Simulation summary

formula & space group & system & theory & remark & result \\
\hline
LaFeSnN & P4/nmm, No. 129 & - & HSE06 hybrid DFT & - & theoretical band gap 0.00 eV \\
GeBi2S4 & R-3m, No. 166 & - & rVV10 & - & theoretical smallest direct gap 0.644 eV \\
Sr3NiIrO6 & R-3c, No. 167 & neutral Ir self-interstitial, vs. pure elements, 44 atoms/cell & DFT (PBEsol) & doubtful: the cells may be in different spin or electronic states, so their differences needn't come from the stated change & formation energy 3.14 eV \\
LaIr2GeSi(100) & I4mm, No. 107 & 12.4 Å thick film & HISS & - & theoretical band gap 0.00 eV \\